Relaxed structures from a DFT study of one Xe atom in amorphous GeSe2

They can include metastable forms, forms that only their symmetry keeps from distorting, and reference structures, such as a clean host or a free molecule. Many lattices were held, and may come from another functional. Learned potentials proposed many of the starting structures, and made any amorphous part.

A cell of the film with one added Xe (34 Ge, 68 Se and 1 Xe atoms), relaxed in r2SCAN+rVV10:
103
Lattice="14.4688 0.1733 -0.3084 0.1747 14.6776 0.3222 -0.3135 0.3205 15.156" pbc="T T T"
Ge 10.176 3.704 0.034
Ge 1.553 3.163 0.466
Se 11.581 9.084 0.571
Se 6.337 12.462 0.559
Se 4.178 7.528 0.663
Ge 2.481 9.173 0.656
Se 12.192 4.769 0.769
Se 0.869 5.432 0.794
Ge 14.38 0.853 0.889
Ge 4.795 14.354 0.948
Ge 6.857 2.848 1.19
Se 8.21 9.959 1.536
Se 10.313 13.12 1.54
Se 0.252 12.964 1.608
Se 12.244 1.477 1.77
Se 9.129 2.786 1.945
Se 6.155 5.058 1.865
Se 5.663 1.128 2.246
Se 1.581 1.836 2.441
Ge 10.173 8.759 2.466
Se 1.415 9.513 2.745
Se 9.402 6.574 2.805
Ge 5.644 11.967 2.755
Ge 11.565 5.595 2.895
Se 3.723 13.287 2.895
Ge 9.121 11.725 3.029
Se 5.314 9.621 3.119
Se 13.279 7.208 3.176
Ge 11.598 14.251 3.195
Ge 6.13 4.59 4.197
Ge 3.237 9.643 4.241
Se 10.441 10.195 4.327
Se 7.369 12.614 4.313
Se 13.172 13.083 4.526
Se 9.934 0.306 4.567
Se 11.555 4.006 4.669
Se 7.247 2.588 4.82
Se 3.905 4.04 4.904
Ge 13.262 7.633 5.528
Se 2.622 11.576 5.471
Se 7.031 6.397 5.579
Se 3.435 7.757 5.637
Se 14.295 9.767 5.559
Ge 5.177 2.363 5.992
Se 4.588 14.813 6.194
Ge 11.734 13.909 6.258
Ge 10.605 5.353 6.4
Se 11.064 7.658 6.411
Ge 1.534 8.314 6.952
Se 8.313 5.187 7.08
Se 10.668 11.954 7.152
Se 0.299 6.301 7.291
Se 12.611 0.717 7.377
Ge 3.173 11.358 7.765
Se 5.547 11.68 7.807
Ge 10.491 1.901 7.948
Se 1.985 2.231 7.992
Se 5.838 2.954 8.181
Se 11.793 4.191 8.185
Ge 3.401 14.883 8.258
Se 1.762 13.176 8.374
Se 2.275 9.462 8.907
Se 12.86 9.337 9.019
Ge 3.709 3.421 9.109
Se 3.356 5.76 9.095
Xe 6.267 8.042 9.128
Ge 9.926 12.465 9.347
Se 8.196 14.101 9.646
Ge 6.092 12.913 9.77
Se 9.007 10.359 9.864
Se 9.852 7.019 10.186
Se 10.981 1.367 10.322
Se 4.575 14.634 10.323
Ge 11.127 5.051 10.445
Se 11.855 13.02 10.629
Ge 11.97 7.95 10.725
Se 7.753 3.613 10.844
Ge 12.921 10.918 10.781
Se 13.155 5.965 11.27
Se 3.665 3.069 11.458
Ge 9.993 3.116 11.491
Ge 3.616 5.441 11.459
Se 0.674 11.437 11.554
Se 5.831 11.681 11.781
Ge 8.043 10.919 11.96
Se 1.987 6.827 12.451
Se 11.922 9.557 12.466
Se 5.513 6.3 12.664
Ge 7.122 4.585 12.914
Se 8.002 8.938 13.262
Se 9.367 12.288 13.437
Se 10.5 2.321 13.659
Ge 0.579 11.247 13.898
Se 3.152 0.633 14.005
Se 6.489 2.627 14.046
Se 8.838 5.8 14.021
Se -0.247 2.174 14.301
Se 13.353 12.925 14.428
Se 0.193 8.971 14.583
Se 3.355 3.946 14.664
Ge 2.538 6.188 14.713
Ge 9.335 10.291 14.669
Se 2.757 11.546 14.746

A cell of the film with one added Xe (34 Ge, 68 Se and 1 Xe atoms), relaxed in r2SCAN+rVV10:
103
Lattice="14.4688 0.1733 -0.3084 0.1747 14.6776 0.3222 -0.3135 0.3205 15.156" pbc="T T T"
Ge 10.208 3.656 0.055
Ge 1.56 3.157 0.256
Se 0.754 5.409 0.483
Se 4.128 7.519 0.591
Ge 2.455 9.184 0.62
Se 11.649 9.217 0.59
Se 6.323 12.48 0.562
Ge 14.415 0.846 0.79
Ge 4.793 14.373 0.94
Se 12.157 4.721 0.956
Ge 6.844 2.868 1.203
Se 8.226 10.053 1.511
Se 10.342 13.155 1.542
Se 0.229 12.955 1.561
Se 12.347 1.484 1.832
Se 9.115 2.715 1.918
Se 6.112 5.049 1.936
Se 1.732 1.797 2.193
Se 5.646 1.15 2.251
Ge 10.184 8.849 2.431
Se 9.294 6.713 2.634
Se 1.378 9.475 2.713
Ge 5.617 11.97 2.752
Se 3.693 13.297 2.869
Ge 11.344 5.581 3.012
Ge 9.118 11.79 3.037
Se 5.284 9.617 3.102
Ge 11.673 14.235 3.196
Se 13.193 7.034 3.331
Ge 3.197 9.613 4.218
Ge 6.187 4.598 4.28
Se 10.419 10.235 4.331
Se 7.338 12.641 4.311
Se 9.963 0.278 4.543
Se 13.195 13.05 4.569
Se 10.801 4.021 4.736
Se 7.368 2.618 4.866
Se 4.015 4.007 5.111
Xe 0.02 3.184 5.182
Se 2.583 11.547 5.448
Se 7.059 6.514 5.502
Ge 13.192 7.594 5.648
Se 3.366 7.72 5.617
Se 14.238 9.722 5.55
Ge 5.33 2.279 6.057
Se 4.669 14.753 6.227
Ge 11.721 13.874 6.273
Se 10.973 7.701 6.482
Ge 10.352 5.434 6.593
Ge 1.497 8.314 6.963
Se 10.617 11.912 7.124
Se 8.065 5.481 7.316
Se 12.57 0.664 7.428
Se 0.261 6.337 7.44
Ge 3.147 11.354 7.744
Se 5.529 11.534 7.862
Ge 10.463 1.881 7.978
Se 2.158 2.27 8.074
Se 11.713 4.221 8.206
Se 6.027 2.68 8.275
Se 1.768 13.216 8.308
Ge 3.469 14.869 8.287
Se 2.248 9.471 8.898
Se 3.833 5.801 8.984
Se 12.857 9.324 9.019
Ge 3.956 3.423 9.124
Ge 9.858 12.363 9.322
Se 8.144 13.995 9.661
Ge 6.049 12.799 9.813
Se 8.941 10.247 9.855
Se 10.983 1.341 10.338
Se 9.851 6.987 10.271
Se 4.54 14.509 10.389
Ge 11.161 5.034 10.507
Se 11.773 12.975 10.597
Ge 11.976 7.945 10.736
Ge 12.9 10.917 10.763
Se 7.816 3.63 10.876
Se 13.194 5.98 11.277
Ge 3.819 5.547 11.367
Ge 10.042 3.091 11.536
Se 3.788 3.177 11.471
Se 0.64 11.494 11.508
Se 5.813 11.554 11.819
Ge 8.044 10.856 11.973
Se 2.109 6.909 12.261
Se 11.919 9.566 12.461
Se 5.664 6.419 12.629
Ge 7.202 4.647 12.932
Se 8.092 8.922 13.341
Se 9.355 12.32 13.375
Se 10.523 2.266 13.695
Ge 0.568 11.262 13.848
Se 3.247 0.649 13.934
Se 6.488 2.705 14.045
Se 8.961 5.792 14.038
Se -0.265 2.117 14.167
Se 13.321 12.909 14.392
Se 0.194 8.98 14.509
Se 3.385 4.026 14.564
Ge 2.494 6.238 14.55
Ge 9.391 10.374 14.677
Se 2.733 11.569 14.727

A cell of the film with one added Xe (34 Ge, 68 Se and 1 Xe atoms), relaxed in r2SCAN+rVV10:
103
Lattice="14.4688 0.1733 -0.3084 0.1747 14.6776 0.3222 -0.3135 0.3205 15.156" pbc="T T T"
Ge 1.387 3.397 0.073
Ge 10.182 3.652 0.075
Se 0.572 5.651 0.128
Se 4.049 7.62 0.507
Ge 2.421 9.323 0.625
Se 6.323 12.555 0.552
Se 11.586 9.041 0.653
Ge 14.339 1.056 0.765
Se 12.231 4.639 0.84
Ge 4.767 14.444 0.951
Ge 6.798 2.956 1.253
Se 8.177 9.924 1.536
Se 10.289 13.046 1.546
Se 0.313 13.172 1.55
Se 12.252 1.478 1.901
Se 9.076 2.827 1.989
Se 6.02 5.121 1.979
Se 1.482 2.274 2.14
Se 5.617 1.202 2.274
Ge 10.104 8.682 2.491
Se 1.368 9.6 2.736
Ge 5.61 12.019 2.725
Se 9.424 6.465 2.832
Ge 11.602 5.51 2.947
Se 3.696 13.351 2.894
Se 5.236 9.664 3.001
Ge 9.085 11.669 3.055
Se 13.358 7.08 3.193
Ge 11.584 14.174 3.196
Ge 3.209 9.695 4.215
Ge 6.136 4.626 4.305
Se 7.325 12.582 4.321
Se 10.338 10.088 4.37
Se 9.873 0.287 4.512
Se 12.941 12.824 4.589
Se 11.542 3.928 4.727
Se 7.36 2.648 4.808
Xe 0.731 0.771 5.115
Se 3.998 3.981 5.189
Ge 13.348 7.534 5.538
Se 2.655 11.61 5.507
Se 7.061 6.465 5.626
Se 3.475 7.783 5.568
Se 14.335 9.689 5.575
Ge 5.382 2.278 6.09
Ge 11.518 13.773 6.269
Se 4.844 14.707 6.344
Se 11.163 7.583 6.448
Ge 10.61 5.294 6.453
Ge 1.604 8.265 6.952
Se 8.31 5.256 7.148
Se 10.33 11.876 7.131
Se 0.42 6.225 7.284
Se 12.388 0.526 7.449
Ge 3.213 11.336 7.798
Ge 10.322 1.798 8.02
Se 5.586 11.539 7.963
Se 2.269 2.3 8.052
Se 11.725 4.052 8.229
Se 6.129 2.717 8.287
Ge 3.565 14.874 8.361
Se 1.883 13.19 8.463
Se 3.957 5.844 8.904
Se 2.323 9.414 8.909
Se 12.851 9.287 9.008
Ge 4.052 3.47 9.115
Ge 9.786 12.303 9.392
Se 8.868 10.19 9.917
Ge 6.037 12.801 9.934
Se 8.14 13.965 9.857
Se 9.843 6.927 10.212
Se 10.87 1.272 10.382
Ge 11.143 4.971 10.486
Se 4.6 14.584 10.487
Se 11.747 12.897 10.593
Ge 11.959 7.885 10.702
Ge 12.884 10.851 10.779
Se 7.77 3.664 10.924
Se 13.187 5.921 11.218
Ge 3.862 5.657 11.288
Se 3.79 3.291 11.46
Se 0.599 11.515 11.5
Ge 9.985 3.064 11.565
Se 5.763 11.528 11.919
Ge 7.987 10.798 12.037
Se 2.147 7.08 12.067
Se 11.897 9.475 12.456
Se 5.671 6.512 12.607
Ge 7.179 4.715 12.966
Se 8.033 8.84 13.367
Se 9.352 12.212 13.436
Se 10.387 2.211 13.733
Se 14.08 2.399 13.769
Ge 0.546 11.408 13.854
Se 3.15 0.74 13.997
Se 6.389 2.812 14.099
Se 8.983 5.811 14.055
Ge 2.405 6.428 14.373
Se 13.325 13.063 14.443
Se 3.269 4.214 14.495
Se 0.147 9.141 14.535
Ge 9.364 10.248 14.715
Se 2.716 11.702 14.728

A cell of the film with one added Xe (34 Ge, 68 Se and 1 Xe atoms), relaxed in r2SCAN+rVV10:
103
Lattice="14.4688 0.1733 -0.3084 0.1747 14.6776 0.3222 -0.3135 0.3205 15.156" pbc="T T T"
Ge 10.223 3.654 0.065
Ge 1.531 3.269 0.432
Se 4.195 7.576 0.537
Se 0.827 5.551 0.603
Se 11.625 9.077 0.627
Ge 2.5 9.217 0.63
Se 6.36 12.519 0.557
Se 12.24 4.702 0.835
Ge 14.367 0.943 0.926
Ge 4.803 14.401 0.961
Ge 6.853 2.907 1.24
Se 8.235 9.953 1.547
Se 0.242 13.041 1.583
Se 10.354 13.081 1.569
Se 12.255 1.491 1.915
Se 6.109 5.095 1.937
Se 9.129 2.807 1.98
Se 5.663 1.169 2.273
Se 1.581 1.966 2.427
Ge 10.179 8.733 2.493
Se 1.439 9.501 2.732
Ge 5.653 11.988 2.738
Se 9.422 6.539 2.814
Ge 11.579 5.549 2.943
Se 3.729 13.305 2.887
Se 5.321 9.632 3.047
Ge 9.135 11.705 3.059
Se 13.32 7.134 3.209
Ge 11.623 14.202 3.24
Ge 3.269 9.639 4.216
Ge 6.194 4.625 4.271
Se 7.368 12.608 4.317
Se 10.419 10.152 4.37
Se 13.171 13.014 4.58
Se 11.536 3.964 4.722
Se 7.395 2.639 4.8
Se 10.091 14.894 4.918
Se 4.031 4.002 5.098
Se 2.667 11.568 5.458
Se 7.095 6.449 5.635
Ge 13.33 7.577 5.555
Se 3.498 7.752 5.609
Se 14.348 9.717 5.566
Ge 5.381 2.295 6.033
Se 4.81 14.735 6.23
Ge 11.707 13.826 6.297
Ge 10.629 5.322 6.467
Se 11.14 7.618 6.457
Ge 1.604 8.28 6.947
Se 8.333 5.234 7.163
Se 10.656 11.85 7.17
Se 0.397 6.254 7.296
Se 12.563 0.639 7.42
Ge 3.218 11.346 7.75
Se 2.256 2.315 7.883
Se 5.598 11.532 7.878
Ge 10.45 1.855 7.967
Se 6.086 2.776 8.236
Se 11.801 4.116 8.24
Ge 3.545 14.883 8.246
Se 1.852 13.215 8.322
Se 2.321 9.448 8.896
Se 3.84 5.835 8.993
Se 12.884 9.249 9.038
Ge 3.984 3.459 9.07
Ge 9.907 12.326 9.367
Se 8.217 13.989 9.694
Ge 6.108 12.823 9.813
Se 8.949 10.23 9.899
Se 9.87 6.936 10.238
Se 10.883 1.267 10.343
Se 4.623 14.574 10.355
Ge 11.156 4.971 10.504
Se 11.841 12.915 10.63
Ge 11.99 7.875 10.754
Ge 12.942 10.836 10.79
Se 7.781 3.615 10.908
Xe 0.421 0.735 11.023
Se 13.187 5.898 11.305
Se 3.779 3.159 11.415
Ge 3.798 5.533 11.371
Ge 10.004 3.043 11.544
Se 0.697 11.359 11.524
Se 5.834 11.618 11.843
Ge 8.043 10.848 12.009
Se 2.085 6.881 12.28
Se 11.935 9.492 12.483
Se 5.631 6.401 12.653
Ge 7.191 4.646 12.958
Se 8.042 8.886 13.342
Se 9.396 12.244 13.436
Se 10.476 2.225 13.713
Ge 0.599 11.3 13.878
Se 3.16 0.694 14.018
Se 14.139 2.453 14.042
Se 8.971 5.787 14.038
Se 6.479 2.717 14.091
Se 13.388 13.019 14.372
Se 3.335 4.006 14.606
Ge 2.539 6.258 14.574
Se 0.205 9.028 14.568
Ge 9.387 10.271 14.703
Se 2.768 11.607 14.742

A cell of the film with one added Xe (34 Ge, 68 Se and 1 Xe atoms), relaxed in r2SCAN+rVV10:
103
Lattice="14.4688 0.1733 -0.3084 0.1747 14.6776 0.3222 -0.3135 0.3205 15.156" pbc="T T T"
Ge 10.109 3.743 0.111
Ge 1.351 3.333 0.311
Se 0.59 5.61 0.357
Se 4.058 7.586 0.483
Se 11.55 8.884 0.59
Ge 2.399 9.257 0.557
Se 6.354 12.54 0.551
Ge 14.274 0.978 0.865
Se 12.168 4.678 0.892
Ge 4.81 14.443 0.962
Ge 6.75 3.071 1.357
Se 8.187 9.857 1.536
Se 10.309 13.025 1.552
Se 0.297 13.103 1.626
Se 12.117 1.458 1.806
Se 9.034 2.904 2.044
Se 5.941 5.193 2.149
Se 5.62 1.228 2.292
Se 1.382 2.129 2.366
Ge 10.132 8.636 2.494
Se 1.314 9.5 2.652
Ge 5.617 11.975 2.711
Se 9.357 6.464 2.905
Se 3.728 13.338 2.883
Ge 11.521 5.49 3.012
Se 5.207 9.627 2.979
Ge 9.103 11.629 3.027
Se 13.264 7.072 3.239
Ge 11.568 14.181 3.215
Ge 3.145 9.631 4.136
Se 10.436 10.106 4.321
Se 7.344 12.515 4.308
Ge 6.115 4.662 4.461
Se 13.211 13.105 4.541
Se 11.493 3.907 4.789
Se 7.322 2.651 4.886
Se 10.056 14.852 4.926
Se 3.975 4.027 5.333
Se 2.507 11.544 5.38
Se 3.408 7.749 5.536
Se 14.271 9.684 5.537
Ge 13.259 7.545 5.574
Se 7.068 6.458 5.811
Ge 5.331 2.256 6.137
Se 4.649 14.75 6.184
Ge 11.733 13.84 6.277
Ge 10.596 5.279 6.529
Se 11.08 7.579 6.494
Ge 1.533 8.249 6.912
Se 10.898 11.742 7.091
Se 8.319 5.188 7.282
Se 0.339 6.228 7.303
Se 12.516 0.637 7.474
Ge 3.067 11.307 7.67
Se 5.441 11.456 7.707
Ge 10.401 1.839 8.045
Se 2.138 2.248 8.049
Se 1.687 13.178 8.227
Ge 3.403 14.82 8.213
Se 11.782 4.089 8.289
Se 6.043 2.593 8.367
Se 3.844 5.743 8.943
Se 2.235 9.415 8.859
Se 12.894 9.328 9.041
Se 8.086 13.859 9.004
Ge 3.948 3.37 9.147
Ge 9.822 12.233 9.139
Ge 6.04 12.724 9.616
Se 8.947 10.136 9.79
Se 9.889 6.979 10.234
Se 4.502 14.382 10.276
Se 10.785 1.315 10.439
Ge 11.161 5.015 10.527
Se 11.552 12.95 10.602
Ge 12.011 7.922 10.732
Ge 12.814 10.952 10.769
Se 7.744 3.891 10.947
Ge 3.773 5.558 11.329
Se 13.206 5.945 11.282
Se 3.735 3.187 11.499
Se 0.501 11.681 11.518
Ge 9.927 3.152 11.574
Se 5.888 11.519 11.662
Ge 8.1 10.786 11.917
Se 2.042 6.934 12.16
Se 11.88 9.54 12.453
Se 5.544 6.578 12.58
Xe 7.385 14.902 12.657
Ge 7.146 4.892 13.012
Se 7.953 8.843 13.262
Se 9.457 12.1 13.44
Se 10.335 2.325 13.752
Se 14.093 2.37 13.91
Ge 0.504 11.386 13.858
Se 3.162 0.736 14.027
Se 8.947 5.952 14.136
Se 6.331 3.031 14.192
Se 0.145 9.08 14.433
Ge 2.383 6.32 14.471
Se 13.279 12.978 14.539
Se 3.205 4.088 14.619
Ge 9.33 10.127 14.687
Se 2.686 11.662 14.713

A cell of the film with one added Xe (34 Ge, 68 Se and 1 Xe atoms), relaxed in r2SCAN+rVV10:
103
Lattice="14.2692 0.4928 0.2556 0.4714 14.204 0.0246 0.2429 0.0458 15.202" pbc="T T T"
Se 2.742 0.527 0.07
Ge 5.161 4.431 0.201
Se 2.939 5.204 0.329
Se 6.716 6.189 0.333
Se 10.653 5.345 0.411
Se 12.759 1.773 0.455
Ge 4.189 12.272 0.718
Se 9.446 11.587 0.809
Se 1.698 11.304 0.854
Se 5.303 9.786 1.026
Ge 2.901 8.903 1.07
Ge 10.671 13.495 1.616
Se 12.201 9.352 1.736
Ge 7.936 2.526 1.757
Se 5.529 2.984 2.191
Se 8.863 7.987 2.287
Ge 10.068 10.017 2.47
Se 8.246 0.367 2.607
Se 0.405 6.468 2.711
Xe 0.895 2.048 2.828
Se 8.799 4.273 3.146
Se 12.585 13.366 3.065
Ge 4.764 10.494 3.246
Se 4.239 12.757 3.262
Se 5.417 6.754 3.59
Se 3.005 8.961 3.583
Ge 13.033 8.466 3.77
Ge 6.525 4.638 3.855
Ge 7.336 8.104 4.098
Se 3.049 4.796 4.367
Se 6.752 10.33 4.578
Se 9.904 11 4.614
Ge 0.844 5.439 4.825
Ge 12.135 11.716 4.755
Se 14.017 10.309 4.881
Se 11.077 1.469 5.132
Se 11.315 7.551 5.141
Se 0.894 13.578 5.428
Se 13.39 4.394 5.636
Se 6.178 3.366 5.828
Se 8.21 7.104 6.107
Ge 3.903 3.929 6.41
Se 4.253 11.921 6.37
Se 10.244 3.203 6.52
Se 0.576 6.964 6.619
Se 2.372 2.154 6.667
Ge 12.703 6.413 6.712
Se 4.533 8.169 6.669
Ge 13.06 14.549 6.687
Se 11.989 12.442 7.022
Ge 2.085 12.42 7.145
Se 5.501 0.607 7.486
Ge 6.727 8.247 7.563
Se 1.458 10.232 7.788
Ge 3.873 10.097 7.894
Se 7.314 10.515 8.037
Se 4.018 5.354 8.298
Se 9.475 14.093 8.312
Ge 3.393 1.037 8.479
Ge 10.273 1.894 8.504
Se 11.445 6.152 8.694
Se 12.581 1.366 8.784
Ge 12.633 10.082 8.812
Se 0.454 3.876 9.007
Se 2.279 13.63 9.191
Ge 7.04 0.712 9.29
Se 6.891 7.401 9.777
Se 10.377 9.994 9.836
Ge 2.636 4.26 9.887
Se 7.263 2.943 10.103
Ge 6.581 9.753 10.19
Ge 13.23 5.911 10.286
Se 4.263 10.29 10.252
Se 13.381 11.889 10.375
Se 3.679 2.206 10.524
Se 9.599 3.034 10.46
Se 14.084 8.147 10.534
Se 6.442 13.156 10.49
Ge 11.348 11.385 11.41
Se 2.821 5.715 11.749
Se 12.296 4.659 12.056
Se 8.846 5.873 12.302
Se 7.625 10.166 12.3
Se 10.074 13.254 12.256
Ge 7.8 12.563 12.359
Se 1.748 9.451 12.485
Se 0.807 13.296 12.709
Se 10.177 7.799 12.832
Ge 13.871 8.997 12.798
Ge 4.705 14.13 13.049
Se 0.941 2.944 13.164
Se 4.321 11.588 13.19
Se 5.262 3.13 13.469
Ge 3.017 4.042 13.453
Se 11.953 10.21 13.47
Ge 11.871 6.349 13.681
Ge 2.016 11.483 13.688
Ge 0.855 0.798 14.266
Se 6.924 13.659 14.254
Se 13.958 7.229 14.367
Ge 8.795 5.077 14.528
Se 8.456 2.712 14.609
Se 11.904 14.492 14.847

A cell of the film with one added Xe (34 Ge, 68 Se and 1 Xe atoms), relaxed in r2SCAN+rVV10:
103
Lattice="14.2692 0.4928 0.2556 0.4714 14.204 0.0246 0.2429 0.0458 15.202" pbc="T T T"
Ge 5.06 4.362 0.306
Se 6.585 6.15 0.262
Se 2.84 5.137 0.431
Se 10.494 5.359 0.374
Se 5.563 10.178 0.791
Ge 3.344 9.023 0.856
Se 1.785 11.177 0.858
Se 9.323 11.513 0.944
Ge 3.514 13.057 0.869
Se 1.446 0.64 1.324
Se 12.241 9.204 1.739
Ge 10.528 13.461 1.654
Ge 7.895 2.544 1.815
Xe 13.553 4.16 2.029
Se 5.515 3.013 2.324
Se 8.865 7.968 2.263
Ge 10.14 9.948 2.502
Se 8.151 0.375 2.667
Se 0.773 6.8 2.902
Ge 5.027 10.745 2.971
Se 12.527 13.425 2.986
Se 8.789 4.305 3.145
Se 4.35 13.019 3.134
Se 3.323 9.168 3.39
Se 5.334 6.879 3.535
Ge 13.182 8.579 3.824
Ge 6.527 4.761 3.902
Ge 7.275 8.234 3.982
Se 3.103 4.618 4.367
Se 6.848 10.5 4.497
Se 14.186 10.504 4.717
Se 10.057 10.911 4.664
Ge 12.225 11.801 4.725
Ge 1.03 5.552 4.913
Se 11.111 1.547 5.098
Se 11.518 7.648 5.252
Se 0.947 13.736 5.361
Se 13.599 4.466 5.668
Se 6.278 3.511 5.924
Se 8.215 7.227 5.952
Se 4.293 12.024 6.348
Se 10.297 3.257 6.518
Ge 3.987 3.951 6.491
Se 4.528 8.219 6.539
Ge 13.104 14.621 6.634
Se 2.448 2.188 6.75
Ge 12.872 6.432 6.786
Se 0.738 6.981 6.787
Se 12.099 12.493 6.992
Ge 2.113 12.543 7.084
Ge 6.728 8.291 7.447
Se 5.529 0.645 7.49
Se 1.458 10.332 7.629
Ge 3.846 10.129 7.744
Se 7.317 10.557 7.946
Se 9.47 14.109 8.189
Se 4.026 5.39 8.382
Ge 3.447 1.034 8.544
Ge 10.285 1.89 8.464
Se 11.539 6.063 8.695
Se 12.597 1.38 8.758
Ge 12.739 9.928 8.783
Se 0.527 3.789 9.098
Se 2.274 13.655 9.185
Ge 7.069 0.674 9.283
Se 6.888 7.412 9.642
Se 10.448 9.805 9.689
Ge 2.706 4.208 9.983
Ge 6.555 9.756 10.065
Se 4.225 10.278 10.08
Se 7.295 2.877 10.171
Ge 13.275 5.825 10.332
Se 13.41 11.768 10.342
Se 9.643 2.977 10.454
Se 6.385 13.199 10.52
Se 3.812 2.179 10.584
Se 14.124 8.069 10.563
Ge 11.331 11.253 11.265
Se 2.852 5.564 11.918
Se 10.079 13.185 11.895
Se 12.272 4.577 12.068
Se 8.762 5.775 12.235
Se 7.617 10.106 12.164
Ge 7.838 12.494 12.265
Se 1.699 9.333 12.536
Se 10.086 7.711 12.731
Ge 13.794 8.937 12.807
Se 0.9 13.245 12.886
Se 4.377 11.27 13.088
Se 0.878 2.761 13.218
Se 11.842 10.138 13.388
Ge 2.914 3.866 13.621
Ge 11.769 6.289 13.641
Ge 2.109 11.362 13.68
Ge 4.756 13.641 13.678
Se 5.085 2.826 13.766
Se 7.175 13.404 14.309
Se 13.854 7.158 14.354
Ge 0.478 0.766 14.521
Ge 8.662 5.026 14.478
Se 8.38 2.656 14.657
Se 11.593 14.161 14.724
Se 12.399 1.869 15.081

A cell of the film with one added Xe (34 Ge, 68 Se and 1 Xe atoms), relaxed in r2SCAN+rVV10:
103
Lattice="14.2692 0.4928 0.2556 0.4714 14.204 0.0246 0.2429 0.0458 15.202" pbc="T T T"
Se 12.267 1.911 0.259
Ge 5.218 4.359 0.29
Se 3.023 5.206 0.43
Se 10.721 5.318 0.41
Se 6.863 6.038 0.506
Se 5.477 10.054 0.761
Ge 3.208 8.989 0.855
Se 1.754 11.229 0.868
Se 9.362 11.493 0.897
Ge 3.534 13.069 0.944
Se 1.549 0.693 1.513
Se 12.22 9.229 1.667
Ge 10.585 13.398 1.682
Ge 7.959 2.457 1.85
Se 8.897 7.902 2.228
Se 5.559 2.905 2.269
Ge 10.117 9.914 2.473
Se 0.555 6.446 2.629
Se 8.228 0.305 2.733
Ge 4.979 10.606 2.953
Se 12.575 13.277 3.026
Se 8.821 4.195 3.235
Se 4.384 12.895 3.189
Se 3.258 9.054 3.385
Se 5.345 6.753 3.518
Ge 13.119 8.374 3.685
Ge 6.529 4.643 3.889
Ge 7.29 8.112 3.95
Se 3.099 4.504 4.306
Se 6.828 10.371 4.446
Se 10.019 10.839 4.648
Ge 0.951 5.341 4.707
Ge 12.228 11.618 4.721
Se 14.121 10.219 4.768
Se 11.091 1.387 5.092
Se 11.428 7.424 5.061
Se 0.951 13.579 5.321
Se 13.515 4.272 5.484
Se 6.228 3.414 5.907
Se 8.234 7.131 5.932
Se 4.332 11.94 6.359
Se 10.296 3.125 6.494
Ge 3.928 3.856 6.463
Se 0.689 6.822 6.543
Ge 12.819 6.268 6.612
Se 4.579 8.119 6.571
Ge 13.115 14.483 6.608
Se 2.4 2.082 6.74
Se 12.103 12.354 6.978
Ge 2.125 12.413 7.052
Ge 6.794 8.25 7.426
Se 5.502 0.618 7.507
Se 1.503 10.192 7.613
Ge 3.892 10.042 7.746
Se 7.37 10.533 7.872
Se 9.476 14.024 8.216
Se 3.996 5.247 8.392
Ge 10.326 1.79 8.457
Ge 3.401 0.945 8.552
Se 11.529 6.066 8.586
Se 12.631 1.257 8.725
Ge 12.741 9.967 8.734
Se 0.437 3.775 8.945
Se 2.249 13.528 9.155
Ge 7.085 0.667 9.266
Se 7.003 7.421 9.629
Se 10.459 9.859 9.685
Ge 2.58 4.088 9.936
Se 7.369 2.914 10.022
Ge 6.652 9.775 10.025
Se 4.314 10.256 10.064
Ge 13.265 5.841 10.241
Se 13.431 11.792 10.31
Se 9.693 2.927 10.428
Se 14.134 8.085 10.493
Se 3.619 2.063 10.631
Se 6.404 13.261 10.58
Ge 11.356 11.303 11.257
Se 2.547 5.497 11.827
Se 12.381 4.605 12.043
Se 10.153 13.248 11.991
Se 7.738 10.187 12.11
Se 8.862 5.683 12.326
Ge 7.897 12.565 12.293
Se 1.692 9.486 12.445
Ge 13.83 8.986 12.738
Se 10.134 7.667 12.771
Xe 5.212 7.648 12.946
Se 0.966 13.439 13.002
Se 4.357 11.426 13.063
Se 11.866 10.148 13.352
Se 0.895 2.868 13.473
Se 5.216 3.004 13.606
Ge 2.989 3.948 13.623
Ge 11.884 6.3 13.643
Ge 2.1 11.466 13.693
Ge 4.778 13.744 13.768
Se 13.944 7.248 14.329
Se 7.201 13.395 14.363
Ge 8.862 4.947 14.574
Ge 0.55 0.859 14.74
Se 8.511 2.591 14.7
Se 11.721 14.289 14.85
